When adsorbed N<sub>2</sub>H<sub>4</sub> on Rh(100) is calculated with RPBE//rev-vdW-DF2 (remark: the same calculation in rev-vdW-DF2 missed its lab check on binding energies), the ΔG<sub>ads</sub> (harmonic approximation, 200 °C, 10 Pa) is 0.54 eV, the ΔG<sub>ads</sub> (harmonic approximation, 300 °C, 10 Pa) is 0.79 eV and the ΔG<sub>ads</sub> (harmonic approximation, 400 °C, 10 Pa) is 1.05 eV.
We ran rev-vdW-DF2 on CH3CH(CH3)NCH2 adsorbed on Al-terminated NiAl(100) (remark: this method missed its lab check on binding energies) and found that its ΔG<sub>ads</sub> (harmonic approximation, 200 °C, 10 Pa) is -1.37 eV, its ΔG<sub>ads</sub> (harmonic approximation, 300 °C, 10 Pa) is -1.08 eV and its ΔG<sub>ads</sub> (harmonic approximation, 400 °C, 10 Pa) is -0.80 eV.
We ran optB88-vdW//rev-vdW-DF2 on MoO2Br2 adsorbed on Si-terminated Mo5Si3(110) (remark: the same calculation in rev-vdW-DF2 missed its lab check on binding energies) and found that its ΔG<sub>ads</sub> (harmonic approximation, 200 °C, 10 Pa) is -1.32 eV, its ΔG<sub>ads</sub> (harmonic approximation, 300 °C, 10 Pa) is -1.01 eV and its ΔG<sub>ads</sub> (harmonic approximation, 400 °C, 10 Pa) is -0.71 eV.
When the cyclic fragment cyclo[CH<sub>2</sub>CH<sub>2</sub>CH<sub>2</sub>CH<sub>2</sub>CH<sub>2</sub>] adsorbed at the Al/Cu-terminated (101) facet of θ-CuAl<sub>2</sub> is calculated with optB88-vdW//rev-vdW-DF2 (remark: the same calculation in rev-vdW-DF2 missed its lab check on binding energies), the ΔG<sub>ads</sub> (harmonic approximation, 200 °C, 10 Pa) is 0.66 eV, the ΔG<sub>ads</sub> (harmonic approximation, 300 °C, 10 Pa) is 0.89 eV and the ΔG<sub>ads</sub> (harmonic approximation, 400 °C, 10 Pa) is 1.11 eV.
We ran rev-vdW-DF2 on SiH<sub>2</sub>Br<sub>2</sub> on the Si-terminated ZrSi<sub>2</sub>(021) surface (axes c < a < b) (remark: this method missed its lab check on binding energies) and found that its ΔG<sub>ads</sub> (harmonic approximation, 200 °C, 10 Pa) is 0.72 eV, its ΔG<sub>ads</sub> (harmonic approximation, 300 °C, 10 Pa) is 0.98 eV and its ΔG<sub>ads</sub> (harmonic approximation, 400 °C, 10 Pa) is 1.22 eV.
We ran RPBE//rev-vdW-DF2 on ZrBr<sub>4</sub>* on Al-terminated D0₂₃ (tI16) ZrAl<sub>3</sub>(110) (remark: the same calculation in rev-vdW-DF2 missed its lab check on binding energies) and found that its ΔG<sub>ads</sub> (harmonic approximation, 200 °C, 10 Pa) is 0.25 eV, its ΔG<sub>ads</sub> (harmonic approximation, 300 °C, 10 Pa) is 0.53 eV and its ΔG<sub>ads</sub> (harmonic approximation, 400 °C, 10 Pa) is 0.80 eV.
We ran rev-vdW-DF2 on cyclo[CH<sub>2</sub>CH<sub>2</sub>CH<sub>2</sub>CH<sub>2</sub>CH<sub>2</sub>]* on Si/Ti-terminated Ti<sub>5</sub>Si<sub>3</sub>(0001) (remark: this method missed its lab check on binding energies; the program warned about an electronic state) and found that its ΔG<sub>ads</sub> (harmonic approximation, 200 °C, 10 Pa) is 0.63 eV, its ΔG<sub>ads</sub> (harmonic approximation, 300 °C, 10 Pa) is 0.89 eV and its ΔG<sub>ads</sub> (harmonic approximation, 400 °C, 10 Pa) is 1.15 eV.
We ran rev-vdW-DF2 on HiPr-amd adsorbed on Ni/Si-terminated NiSi(010) (axes b < a < c) (HiPr-amd: N,N'-diisopropylacetamidine) (remark: this method missed its lab check on binding energies) and found that its ΔG<sub>ads</sub> (harmonic approximation, 200 °C, 10 Pa) is -0.69 eV, its ΔG<sub>ads</sub> (harmonic approximation, 300 °C, 10 Pa) is -0.35 eV and its ΔG<sub>ads</sub> (harmonic approximation, 400 °C, 10 Pa) is -0.02 eV.
We ran r2SCAN+rVV10//rev-vdW-DF2 on Al(C<sub>2</sub>H<sub>5</sub>)<sub>2</sub>Cl adsorbed on Al/Cu-terminated η2-CuAl(001) (axes b < c < a) (remark: the same calculation in rev-vdW-DF2 missed its lab check on binding energies) and found that its ΔG<sub>ads</sub> (harmonic approximation, 200 °C, 10 Pa) is -0.63 eV, its ΔG<sub>ads</sub> (harmonic approximation, 300 °C, 10 Pa) is -0.36 eV and its ΔG<sub>ads</sub> (harmonic approximation, 400 °C, 10 Pa) is -0.08 eV.
When Al(CH3)2Cp adsorbed on Al/Ru-terminated RuAl(110) is calculated with RPBE//rev-vdW-DF2 (remark: the same calculation in rev-vdW-DF2 missed its lab check on binding energies; an adsorbate's ring lies on the surface, and has nearly left its metal; some starts fell apart, so it may be short-lived), the ΔG<sub>ads</sub> (harmonic approximation, 200 °C, 10 Pa) is 0.54 eV, the ΔG<sub>ads</sub> (harmonic approximation, 300 °C, 10 Pa) is 0.88 eV and the ΔG<sub>ads</sub> (harmonic approximation, 400 °C, 10 Pa) is 1.21 eV.